Cs2AgVS4 (Fddd), on the r2SCAN+rVV10 structure | G0W0 from HSE06 | calculated bandgap 3.00 eV
K3 Na1 Se8 Sn3 (P4/nbm) | GGA-PBE | atomic volume 32.5 Å^3/atom
cubic barium zirconate (Pm3̄m) | optB88-vdW | compression modulus 157 GPa
CuAs₂O₄ (copper(II) metaarsenite) (P4₂/mbc) | PBE0 | elastic stiffness coefficient c33 166 GPa | elastic stiffness coefficient c44 15.9 GPa | elastic stiffness coefficient c66 15.9 GPa
Cr2GaC (P63/mmc) | OFR2 (remark: in its own antiferromagnetic order) | magnetic moment per atom 0.00 μ_B/atom
zinc-blende AlAs (F-43m) | OFR2 | longitudinal velocity of sound 5.94 km s⁻¹ | speed of sound (shear) 3.37 km s⁻¹ | Θ_D 390 K; vs expt.: longitudinal speed of sound = 5.7 km/s (approximate, derived from GaAs/AlAs superlattice line frequencies with elastic model, along growth axis, Raman folded acoustic phonons), Debye temperature = 417 K (cubic, 300 K)
olivine-type Mg₂GeSe₄ | revPBE | cell length a 13.772 angstrom | cell length b 8.027 angstrom | lattice constant c 6.438 angstrom
zinc-blende cadmium selenide | rVV10 | orientation-averaged shear modulus G 13.1 GPa | Young's modulus of a randomly oriented polycrystal 36.0 GPa | isotropic Poisson ratio ν 0.370 | elastic stiffness coefficient c11 55.9 GPa | elastic stiffness coefficient c12 41.4 GPa | elastic stiffness coefficient c13 41.4 GPa; vs expt.: CdSe (F-43m): Young's modulus = 53 GPa (film, on GaSb (211)B substrate, nanoindentation); CdSe (P63mc): shear modulus = 15.3 GPa, Poisson's ratio = 0.37